Q: What does r²SCAN give for TiMn3Ag3S8 (R-3m)?
A: The shear modulus is 14.4 GPa, the Young's modulus is 40.6 GPa, the Poisson ratio is 0.41, the density is 4.76 g/cm³, the hydrostatic bulk modulus is 71.6 GPa and the universal anisotropy index is 9.0.

Task: estimate the r²SCAN result for Cu2GeSe2S (Imm2).
Answer: shear modulus 29.9 GPa, Young's modulus 78.6 GPa, Poisson ratio 0.32, density 5.27 g/cm³, hydrostatic bulk modulus 71.3 GPa and universal anisotropy index 1.0

Q: What does r²SCAN give for Al6Zr5Sc (Immm)?
A: The shear modulus is 59.1 GPa, the Young's modulus is 149 GPa, the Poisson ratio is 0.26, the density is 4.77 g/cm³, the hydrostatic bulk modulus is 104 GPa and the universal anisotropy index is 1.1.

Q: What does r²SCAN give for In2Zn2Mg2La (R-3m)?
A: The shear modulus is 39.6 GPa, the Young's modulus is 96.0 GPa, the Poisson ratio is 0.21, the density is 5.55 g/cm³, the hydrostatic bulk modulus is 55.3 GPa and the universal anisotropy index is 0.06.

Q: What does r2SCAN+rVV10 give for C10H10ClNO3 (P21)?
A: The shear modulus is 5.4 GPa, the Young's modulus is 14.5 GPa, the Poisson ratio is 0.34, the density is 1.62 g/cm³, the hydrostatic bulk modulus is 13.6 GPa and the universal anisotropy index is 1.9.

Task: estimate the r²SCAN result for Zn3Cu2Sr (P6/mmm).
Answer: shear modulus 30.2 GPa, Young's modulus 79.9 GPa, Poisson ratio 0.32, density 6.62 g/cm³, hydrostatic bulk modulus 74.2 GPa and universal anisotropy index 0.24

Task: estimate the r²SCAN result for Al3PdSr2 (R-3m).
Answer: shear modulus 38.3 GPa, Young's modulus 94.9 GPa, Poisson ratio 0.24, density 4.50 g/cm³, hydrostatic bulk modulus 60.6 GPa and universal anisotropy index 0.01

Q: What does r2SCAN+U give for orthorhombic AlFeO3?
A: The shear modulus is 91.1 GPa, the Young's modulus is 237 GPa, the Poisson ratio is 0.30, the density is 4.39 g/cm³, the hydrostatic bulk modulus is 200 GPa and the universal anisotropy index is 0.09.

Q: What does r²SCAN give for Hf4Ca3SrO12 (Pm)?
A: The shear modulus is 99.1 GPa, the Young's modulus is 249 GPa, the Poisson ratio is 0.25, the density is 7.14 g/cm³, the hydrostatic bulk modulus is 168 GPa and the universal anisotropy index is 0.06.

Task: estimate the r²SCAN result for Pd4GeSi3 (Pm).
Answer: shear modulus 62.8 GPa, Young's modulus 166 GPa, Poisson ratio 0.32, density 8.00 g/cm³, hydrostatic bulk modulus 154 GPa and universal anisotropy index 1.1

Task: estimate the r2SCAN+rVV10 result for LaBa5S6 (C2/m).
Answer: shear modulus 29.2 GPa, Young's modulus 73.9 GPa, Poisson ratio 0.26, density 4.55 g/cm³, hydrostatic bulk modulus 52.1 GPa and universal anisotropy index 1.1

Q: What does r²SCAN give for GdB2 (P6/mmm)?
A: The shear modulus is 122 GPa, the Young's modulus is 287 GPa, the Poisson ratio is 0.18, the density is 7.96 g/cm³, the hydrostatic bulk modulus is 150 GPa and the universal anisotropy index is 0.24.
In the lab, it shows a density of 7.92 g/cm³ (hexagonal).

Q: What does r²SCAN give for SrNb3S6 (P63/mcm)?
A: The shear modulus is 39.1 GPa, the Young's modulus is 97.9 GPa, the Poisson ratio is 0.25, the density is 4.16 g/cm³, the hydrostatic bulk modulus is 64.0 GPa and the universal anisotropy index is 0.97.

Task: estimate the r²SCAN result for La2SiO4Se (Pbcm).
Answer: shear modulus 49.6 GPa, Young's modulus 128 GPa, Poisson ratio 0.29, density 5.74 g/cm³, hydrostatic bulk modulus 104 GPa and universal anisotropy index 0.15
In the lab, it shows a density of 5.813 g/cm³ (orthorhombic, single crystal, 111 K, calculated from X-ray cell).

Task: estimate the r2SCAN+rVV10 result for InScTe2 (R-3m).
Answer: shear modulus 24.4 GPa, Young's modulus 60.0 GPa, Poisson ratio 0.23, density 5.72 g/cm³, hydrostatic bulk modulus 36.6 GPa and universal anisotropy index 1.3

Task: estimate the r²SCAN result for GaPtBa (P213).
Answer: shear modulus 12.4 GPa, Young's modulus 34.7 GPa, Poisson ratio 0.40, density 8.23 g/cm³, hydrostatic bulk modulus 58.0 GPa and universal anisotropy index 0.06